Calculated properties

According to ωB97M-V//PBE0-D3(BJ), the gas-phase reaction Zr(NiPr2)(OMe)3 → Zr(NHiPr)(OMe)3 + propene (remark: not checked against measurements) has a free energy change ΔG for the reaction at 298 K, 1 bar of 12 kJ mol⁻¹ and a free energy change ΔG for the reaction at 500 K, 1 bar of -28 kJ mol⁻¹.
At the PBEsol ΔSCF on r²SCAN+rVV10 geometries level, a C atom (bonded to 3 H and C; 4.3 Å above the adsorbate-free surface's top heavy atom; one of 2 alike) of intact adsorbed SiH3(NiPr2) on bare β-Si3N4 (0001) surface (surface coverage 0.67 nm⁻²) (remark: not checked against measurements; the surface is metastable, as it has a lower form; at best metastable, as a reacted form is lower) shows a ΔEB(C 1s) relative to C coordinated by 3 H and one C in SiH3(NiPr2) gas of 0.86 eV.
According to r²SCAN, the P-4m2 phase of GaAlAs2 in which cadmium substitutes for 12.5% of the gallium atoms (1.4×10²¹ dopants per cm³) (ordered-alloy model without spin-orbit coupling, periodic arrangement of neutral dopant atoms, undoped bulk r2SCAN cell dimensions) (remark: not checked against measurements) has a distance of the Fermi level below the top of the valence band when as many holes are added to the undoped host's rigid bands of 0.287 eV and a DOS at the Fermi level in the rigid-band approximation (undoped host, same hole density) of 7.6e+21 per eV per cm³.
At the binary-encounter-Bethe (BEB) theory on G0W0 levels//ωB97X-D3(BJ) level, gaseous TeI4 (name: tellurium tetraiodide) (remark: not checked against measurements) shows a peak position of the electron-impact ionization cross section of 51 eV.
According to r²SCAN+rVV10, a shorted capacitor of tetragonal (P4mm) BaTiO3 (001) between Pt(001) electrodes (17 cation planes thick, ending in BaO, fcc Pt strained to fit the film, abrupt single-domain model, with La in place of all the outermost cations at its top interface, polarized away from the top interface) (remark: not checked against measurements) has a fraction of the bulk out-of-plane polarization retained at the center of the film of 105 %.
At the HSE06 on r²SCAN geometries level, an O atom (bonded to 1 In and 3 Zn at 1.98 to 2.13 Å) in amorphous In-Zn mixed oxide with a molar In-to-Zn ratio of 1:3 (melt-quench model no. 5, without defects) (remark: such values missed their lab check; a learned potential made the glass) shows a ¹⁷O C_Q of -3.89 MHz.
At the LDA level, wurtzite AlN co-doped with Ca (16.7% of cation sites) and Si (16.7% of cation sites) ((0001)-oriented film at -3% epitaxial strain, biaxial, one Al32Ca8Si8N48 special quasirandom structure, uniform switching through the hexagonal layered (h-BN-type) phase) (remark: not checked against measurements) shows a polarization reversal barrier of 593.9 meV per formula unit, an end-point energy difference of the switching path (final minus initial) at fixed dopant arrangement of -11.1 meV per formula unit and a spontaneous polarization Ps (half the switched charge along c) of 143.6 μC cm⁻².
According to ωB97M-V//ωB97X-D3(BJ), the gas-phase reaction MoO2(acac)2 + cyclo[NHSiH2NHSiH2] → MoO2(NHSiH2NHSiH2OC(CH3)(CHC(O)(CH3)))(acac) (second reactant: a molecular model of a silazane ring of two Si; surface modeled: silicon nitride; acac: acetylacetonate) (remark: not checked against measurements; a structure keeps a stray imaginary mode) has a ΔH_rxn at 298 K of -80.7 kJ mol⁻¹, a reaction Gibbs free energy (T = 100 °C, p = 1 bar) of -10.7 kJ mol⁻¹, a reaction Gibbs free energy (T = 200 °C, p = 1 bar) of 8.4 kJ mol⁻¹, a reaction Gibbs free energy (T = 300 °C, p = 1 bar) of 27.3 kJ mol⁻¹ and a reaction Gibbs free energy (T = 400 °C, p = 1 bar) of 46.2 kJ mol⁻¹.
According to ωB97X-D3(BJ), the bimolecular oxidative-addition reaction between Rh(CH2CHCH2)(CO)2(g) and SiH4(g) producing RhH(CH2CHCH2)(SiH3)(CO)2(g) has a reaction entropy ΔSr (298 K, 1 bar) of -141.7 J/(mol K) and a zero-point energy correction to the reaction enthalpy of 9.1 kJ mol⁻¹.
At the harmonic transition-state theory on optB88-vdW//rev-vdW-DF2 level, the reaction NH3* + F* → NH2* + HF* on Al-terminated NiAl(100) (remark: the same calculation in rev-vdW-DF2 missed its lab check on barriers; a lower minimum lies just before the saddle; a reactant or product has no intact minimum) shows a 200 °C forward rate constant per site at unit coverages, log10(k/s⁻¹) of -6.8, a 300 °C forward rate constant per site at unit coverages, log10(k/s⁻¹) of -3.6 and a 400 °C forward rate constant per site at unit coverages, log10(k/s⁻¹) of -1.3.
At the r²SCAN+rVV10 level, the band of the symmetric N-C stretch of CH3 bonded to N (one mode per cell) at the reacting site before the step NMe2* + H* → HNMe2 (earlier: HNMe2 dissociates at a bond to H) on clean Ir(111) (simulation cell of 1.0 nm²) (remark: not checked against measurements) shows an IR band intensity per simulation cell (electric field along the surface normal) of 5.7 km/mol.
According to PBEsol ΔSCF on r²SCAN+rVV10 geometries, an N atom (bonded to 2 H and N) of intact adsorbed N2H4 on bare In0.5Ga0.5As(110) (coverage 0.69 per nm²) (remark: not checked against measurements; the alloy is an ordered stand-in) has a ΔEB(N 1s) relative to N coordinated by 2 H and one N in N2H4 gas of -1.38 eV.
At the r²SCAN level, the V_Ti–Cl complex in Ti2AlC (P63/mmc) (Cl adjacent to 3 Ti, after one Al hops from its regular site into the Ti vacancy) shows a Cl Bader charge of -0.91 e and a Cl Bader volume of 22.2 Å3.
According to r²SCAN ΔSCF on r²SCAN+rVV10 geometries, a surface O atom (bonded to Ti, and to Ti of the adsorbate; 0.1 Å below the adsorbate-free surface's top heavy atom) beside the adsorbed product of the step O-TiI3* + H2O → O-TiI2(OH)* + HI (earlier: TiI4 binds at O-H and loses I as HI) on hydroxylated anatase TiO2(001), with 4.7 terminal OH per nm² (coverage 0.78 per nm²) (remark: its lab check passed, but had no case like this; the real surface's full reconstruction is left out; the product may have lower forms) has an EB(O 1s) (adsorbate-free surface E_vac = 0, calibrated to one experimental line) of 535.97 eV, an EB(O 1s) − EB(substrate O 1s) of 0.32 eV, a ΔBE_initial(O 1s) vs. substrate peak of 0.14 eV and a final-state contribution to the O 1s core-level shift relative to the substrate peak of 0.18 eV.
At the LAK on r²SCAN geometries level, an O atom (bonded to 2 In and 1 Ga; 3.08 Å from the defect) at an O vacancy (charge +2; the missing O was bonded to 2 In and 1 Ga; nearest metals Ga at 2.6 Å, In at 2.6 Å, In at 2.8 Å, In at 3.2 Å and In at 3.4 Å) in amorphous In-Ga mixed oxide with a molar In-to-Ga ratio of 2:1 (remark: such values missed their lab check; a learned potential made the glass; includes a lasting rearrangement of the glass) shows a ¹⁷O C_Q of 5.55 MHz.
At the GGA-PBEsol level, the band of the symmetric Ge-H stretch of GeH3 bonded to Si (one mode per cell) at the reacting site after the step Ge2H6(g) → GeH3* + GeH3* (at the two atoms of one dimer (bare Si and bare Sn)) on otherwise hydrogen-saturated 2×1 silicon (001) surface (simulation cell of 2.4 nm²) (remark: not checked against measurements; the product may have lower forms) shows an IR band intensity per simulation cell (electric field along the surface normal) of 20 km/mol.
At the HSE level, a substitutional carbon defect (C_Si) near the SiO2-on-SiC interface (4H polytype, (11-20) plane) (2.0 Å deep in the a-SiO2 layer measured from interface 2, bonded to 1 C and 3 O) (remark: one site in one model; one charge is only metastable; includes a wider rearrangement of the stack; not converged with the cell's size; its depth differs with its charge; this method missed its lab check) shows a thermodynamic charge-state transition energy (-1/-2) measured from the valence band top of amorphous SiO2 of 5.30 eV and a (-1/-2) charge transition level below the CBM of amorphous SiO2 of 2.18 eV.
According to RPBE, ScPtGa (Pnma) (remark: not checked against measurements) has a (ħω_p,a)² of 27.0 eV², a squared Drude plasma frequency (ħω_p)² along b of 18.6 eV² and a c-axis Drude plasma energy squared of 11.9 eV².
According to HSE, S_O–Al_Si in α-quartz SiO2 (ground-state structure at each charge state q) (remark: not checked against measurements) has a V_rel (q = -1, EF = VBM) of 30.9 Å3, a defect relaxation volume in charge state -1 at EF = E_CBM of 14.0 Å3, a linear strain dependence of the formation energy under in-plane biaxial tension on (001), defect charge -1, Fermi level pinned at the valence band edge of -123 meV/%, a strain derivative of the defect formation energy for uniaxial stress along [100] (tensile strain positive), charge state -1, EF at the VBM, minimum over defect orientations of -85 meV/% and a maximum strain derivative of the defect formation energy over orientations, uniaxial tension along [100], charge state -1, Fermi level at the VBM of -34 meV/%.
According to HSE, Mg on Al's site near the interface of amorphous Al2O3 on amorphous InGaZnO4 (0.5 Å into the amorphous Al2O3 from interface 2, at a site bonded to 4 O) (remark: one site in one model; a metastable level; involves a charge at which the stack's own anions bond to each other; not converged with the cell's size; this method missed its lab check) has a thermodynamic charge-state transition energy (+1/0) measured from the valence band top of amorphous InGaZnO4 of 1.23 eV, a (+1/0) charge transition level below the CBM of amorphous InGaZnO4 of 1.40 eV, a thermodynamic charge-state transition energy (+1/0) measured from the valence band top of amorphous Al2O3 of 1.08 eV and a (+1/0) charge transition level below the CBM of amorphous Al2O3 of 4.36 eV.
According to r²SCAN+rVV10, the band of the umbrella of CH3 bonded to C (one mode per cell) at the reacting site after the step Pt(MeCp)Me3 → Pt(MeCp)Me2* + Me* on Ru(0001), with a quarter layer of O in hcp hollows (2×2) (simulation cell of 1.0 nm²) (remark: not checked against measurements; the product may have lower forms) has an IR band intensity per simulation cell (electric field along the surface normal) of 0.2 km/mol.
At the PBEsol + non-self-consistent spin-orbit coupling on rescaled r²SCAN geometries level, a free-standing (001) slab, 2.14 nm thick, of Ru2Al3 (I4/mmm) (15-atomic-layer slab, both surfaces Al-terminated, unrelaxed spacing of 1.26 Å to the subsurface Ru layer, T = 300 K, transport along [010]) (remark: not checked against measurements) shows a ballistic Landauer conductance per unit width at μ − EF = -0.2 eV of 15.9 G₀/nm, a ballistic Landauer conductance per unit width at μ − EF = -0.1 eV of 14.4 G₀/nm, a ballistic Landauer conductance per unit width at μ − EF = +0.1 eV of 12.7 G₀/nm and a ballistic Landauer conductance per unit width at μ − EF = +0.2 eV of 11.9 G₀/nm.
At the transition-state theory on HSE06-D3(BJ)//r²SCAN+rVV10 level, the reaction O-Sn(tBu)(NMe2)2* + H2O → O-Sn(tBu)(NMe2)(OH)* + HNMe2 (co-reactant's ligand exchange; following O-H* + Sn(tBu)(NMe2)3 → O-Sn(tBu)(NMe2)2* + HNMe2; the grafted Sn is bonded to one O of the surface) on bixbyite-structure In2O3(111) surface hydroxylated with 3.4 bridge-bonded OH per nm² (surface supercell of 1.78 nm²) (remark: r2SCAN+rVV10 missed its lab check on barriers; a higher saddle may lie on the way) shows a lg(k/s⁻¹), adsorbed state → TS, at 300 °C of 2.3 and a lg(k/s⁻¹), adsorbed state → TS, at 400 °C of 3.8.
At the PBEsol on r²SCAN geometries level, Sc diffusion by exchange with a vacancy in Ta2AlC (P63/mmc) (begun from Sc on an Al site and an Al vacancy, lowest pair configuration with Sc relocated to an Ta site) (remark: the same calculation in r2SCAN missed its lab check) shows an activation energy for diffusion with a frozen-in vacancy concentration of 1.00 eV.
At the HSE level, the Er_Ba defect in rhombohedral BaTiO3 (R3m) (chemical potentials referenced to the elemental phases) (remark: the guest's 4f shell is frozen; not checked against measurements) shows a defect formation energy E^f for a mid-gap Fermi level of -1.43 eV, a preferred defect charge q with the electron chemical potential at mid-gap of 1 e, a formation energy (charge +1, Fermi level at VBM) of -3.51 eV and a formation energy (charge 0, Fermi level at VBM) of 0.06 eV.
According to BEEF-vdW on rev-vdW-DF2 geometries, an ordered monolayer of the amine C4H11N (R-NH2 → RNH2*, R = butyl) on bare Pt(111) (remark: not checked against measurements; a small difference, which magnifies errors) has a grafting energy per additional molecule between grafting densities of 3.75 and 4.28 nm⁻² (negative = favourable) of -0.8 eV and a grafting energy per additional molecule between grafting densities of 4.28 and 5.00 nm⁻² (negative = favourable) of -0.1 eV.
At the r²SCAN+rVV10 level, an isolated slab with 10 metal-atom layers built from bulk ferroelectric Pca21 Hf0.5Zr0.5O2 in the (111) orientation (c as the polar axis, Hf layers alternating with Zr layers, 45 Å² surface cell with 4 H2O added to each side and 1 H⁺ removed from the positive side and placed on the negative side) (remark: not checked against measurements) shows a polar displacement ratio u_mid/u_bulk (mid-film component along u_bulk) of 104 %, a magnitude of the lateral cation–anion polar displacement at the film's mid-thickness of 0.244 angstrom and a cation off-centring towards the positive face, measured relative to the anions at the film centre of 0.177 angstrom.
At the r²SCAN level, an ordinary bond between two As atoms in the near-interface region of Al2O3 on (001)-oriented, As-terminated GaAs (1.0 Å into the GaAs from interface 1, the upper As-terminated (001) face of GaAs against Al2O3, total charge 0, reaction: among the atoms of As-As + HF, a step that breaks As-H and forms As-H) (remark: one path at one site in one model; a more direct path may be much lower; not checked against measurements) shows an ETS − EIS of 1.68 eV and an energy of the transition state relative to the final state of 1.09 eV.
At the HSE level, Pca21 Al:ZrO2 (12.5% Al on the cation sublattice, 3.12% compensating V_O on the O sublattice, dopants filling adjacent (001) cation planes in sequence) (no applied stress, Zr28Al4O62 model cell, single-domain crystal, axis convention: 1 the longest axis, 3 parallel to P on the fluorite-referenced branch) (remark: not checked against measurements; the polar phase is strongly distorted) shows a piezoelectric constant e33 of -1.11 C/m2, a piezoelectric constant e31 of -2.15 C/m2, a piezoelectric constant e32 of -1.67 C/m2, a piezoelectric constant e15 of -0.18 C/m2 and a piezoelectric constant e24 of 0.85 C/m2.
At the r²SCAN level, interstitial H near the HfO2/In-terminated InAs(001) interface (2.1 Å into the InAs from interface 1, the upper cation-terminated (001) face of InAs against HfO2, bonded to 1 As at charge +1, bonded to 1 In at charge -1) (remark: one site in one model; the same calculation in HSE06 missed its lab check) shows an effective electron correlation energy, U_eff, of the defect in charge state 0 of -0.22 eV.
According to GGA-PBEsol, tungsten at the coincidence-lattice interface between the (111) face of Ir and the (001) face of TiN (Γ = 1/1.02 atoms/nm², 16:11 interface supercell, twisted by 4.3°, TiN lattice strained 3.6% and 0.3%) (remark: the same calculation in r2SCAN missed its lab check; an idealized interface, with no sites tried inside the TiN) has a Rice-Wang change in cleavage work per impurity atom (negative when embrittling), impurity left on the TiN side of the cleaved interface of 6.66 eV.
According to HSE06 on r²SCAN+rVV10 geometries, polar orthorhombic Hf0.5Zr0.5O2 whose cation sites are 6.25% La and 3.12% Ce, with 1.56% of the O sites vacant to compensate (fully relaxed at zero stress, one Zr15Hf14La2CeO63 special quasirandom structure, uniform switching path that exchanges the polar and spacer layers) (remark: not checked against measurements) has a polarization reversal barrier of 41.2 meV per formula unit.